formula	system	method	remark	result
amorphous In-Ga-Zn-O (In:Ga:Zn = 2:1:2)	Zn atom (neighbours O at 1.89, 2.04 and 2.08 Å; H at 1.64 Å; nearest metal In at 2.79 Å; 1.64 Å from the defect) at interstitial H (charge -1; as H on metal; nearest metals Zn at 1.6 Å, In at 2.1 Å, In at 2.6 Å, In at 3.0 Å and In at 3.4 Å)	HSE06 on r²SCAN geometries	such values missed their lab check; a learned potential made the glass; usually not the lowest form at this charge	⁶⁷Zn quadrupolar coupling constant C_Q -22.1 MHz; EFG asymmetry parameter η 0.48
amorphous InGaZnO4 (a-InGaZnO4)	Zn atom (bonded to 4 O; 3.77 Å from the defect) at an O vacancy with one H 2.7 Å away (charge -1; as H on metal; the missing O was bonded to 1 In and 2 Zn; the metals nearest to the vacant site are Zn at 1.2 Å, Zn at 1.8 Å, In at 2.3 Å, Ga at 2.9 Å and Ga at 2.9 Å)	r2SCAN	such values missed their lab check; a learned potential made the glass; metals trap two of the electrons, and in HSE06 such forms are almost never as stable as charge +1; the sign means little, as η is near 1	⁶⁷Zn quadrupolar coupling constant C_Q -24.8 MHz; EFG asymmetry parameter η 0.92
amorphous In-Ga-Zn-O (In:Ga:Zn = 2:1:3)	Zn atom (bonded to 4 O; 3.92 Å from the defect) at interstitial H (charge -1; as H on metal; nearest metals In at 1.9 Å, In at 2.0 Å, In at 3.0 Å, Zn at 3.5 Å and Zn at 3.6 Å)	r2SCAN	such values missed their lab check; a learned potential made the glass; usually not the lowest form at this charge; includes a lasting rearrangement of the glass	⁶⁷Zn quadrupolar coupling constant C_Q 20.2 MHz; EFG asymmetry parameter η 0.47
a-GaZnO (Ga:Zn = 1:5)	Zn atom (bonded to 4 O; 2.81 Å from the defect) at an O vacancy with one H 2.1 Å away (charge -1; as H on metal; the missing O was bonded to 1 Ga and 2 Zn; the metals nearest to the vacant site are Ga at 1.4 Å, Zn at 1.7 Å, Zn at 1.7 Å, Zn at 2.9 Å and Ga at 3.2 Å)	HSE06 on r²SCAN geometries	such values missed their lab check; a learned potential made the glass; metals trap two of the electrons, and in HSE06 such forms are almost never as stable as charge +1	⁶⁷Zn quadrupolar coupling constant C_Q 27.2 MHz
a-GaZnO (Ga:Zn = 1:1)	Zn atom (bonded to 3 O; 3.78 Å from the defect) at an O vacancy (charge +2; the missing O was bonded to 3 Ga; nearest metals Ga at 1.8 Å, Ga at 2.2 Å, Ga at 2.5 Å, Zn at 2.9 Å and Zn at 3.8 Å)	r2SCAN	such values missed their lab check; a learned potential made the glass; includes a lasting rearrangement of the glass	⁶⁷Zn quadrupolar coupling constant C_Q 48.4 MHz; EFG asymmetry parameter η 0.23
a-InZnO (In:Zn = 1:5)	Zn atom (bonded to 4 O; 3.71 Å from the defect) at an O vacancy (charge +2; the missing O was bonded to 1 In and 3 Zn; nearest metals Zn at 2.2 Å, In at 2.3 Å, Zn at 2.3 Å, Zn at 2.5 Å and Zn at 3.3 Å)	HSE06 on r²SCAN geometries	such values missed their lab check; a learned potential made the glass	⁶⁷Zn quadrupolar coupling constant C_Q 11.2 MHz
amorphous In-Ga-Zn-O (In:Ga:Zn = 4:1:1)	Zn atom (bonded to 4 O at 1.89 to 2.06 Å), undefected host, quenched structure no. 7	r²SCAN with semicore states	such values missed their lab check; a learned potential made the glass	⁶⁷Zn quadrupolar coupling constant C_Q 23.8 MHz
a-InZnO (In:Zn = 1:2)	Zn atom (bonded to 4 O; 3.84 Å from the defect) at interstitial H (charge -1; as a hydroxyl; nearest metals Zn at 2.4 Å, Zn at 2.4 Å, Zn at 2.4 Å, Zn at 2.4 Å and In at 2.5 Å)	HSE06 on r²SCAN geometries	such values missed their lab check; a learned potential made the glass; it may ionize in a larger cell; metals trap two of the electrons, and in HSE06 such forms are almost never as stable as charge +1	⁶⁷Zn quadrupolar coupling constant C_Q -28.8 MHz
a-GaZnO (Ga:Zn = 1:2)	Zn atom (bonded to 4 O; 2.65 Å from the defect) at interstitial H (charge -1; as a hydroxyl; nearest metals Zn at 2.2 Å, Zn at 2.4 Å, Zn at 2.5 Å, Zn at 2.6 Å and Zn at 2.7 Å)	LAK on r²SCAN geometries	such values missed their lab check; a learned potential made the glass; metals trap two of the electrons, and in HSE06 such forms are almost never as stable as charge +1; includes a lasting rearrangement of the glass	⁶⁷Zn quadrupolar coupling constant C_Q 18.1 MHz
amorphous Ga-Zn oxide (Ga:Zn = 2:1)	Zn atom (with a share of the trapped electrons; neighbours O at 1.99, 2.02 and 2.26 Å; nearest metal Ga at 2.41 Å; 2.09 Å from the defect) at an O vacancy (charge 0; the missing O was bonded to 2 Ga and 2 Zn; nearest metals Zn at 2.1 Å, Ga at 2.2 Å, Ga at 2.2 Å, Zn at 2.3 Å and Ga at 3.5 Å)	LAK on r²SCAN geometries	such values missed their lab check; a learned potential made the glass	⁶⁷Zn quadrupolar coupling constant C_Q 23.3 MHz; EFG asymmetry parameter η 0.30
a-InZnO (In:Zn = 1:1)	Zn atom (bonded to 4 O; 3.15 Å from the defect) at an O vacancy (charge +2; the missing O was bonded to 4 In; nearest metals In at 2.3 Å, In at 2.5 Å, In at 2.7 Å, In at 2.8 Å and Zn at 3.1 Å)	r2SCAN	such values missed their lab check; a learned potential made the glass; includes a lasting rearrangement of the glass	⁶⁷Zn quadrupolar coupling constant C_Q 25.4 MHz; EFG asymmetry parameter η 0.34
amorphous In-Zn oxide (In:Zn = 2:1)	Zn atom (bonded to 4 O; 3.79 Å from the defect) at an O vacancy holding one H (charge +1; as H on metal; the missing O was bonded to 2 In and 1 Zn; nearest metals Zn at 1.8 Å, In at 2.1 Å, In at 2.6 Å, In at 3.7 Å and Zn at 3.8 Å)	LAK on r²SCAN geometries	such values missed their lab check; a learned potential made the glass; includes a lasting rearrangement of the glass	⁶⁷Zn quadrupolar coupling constant C_Q 38.1 MHz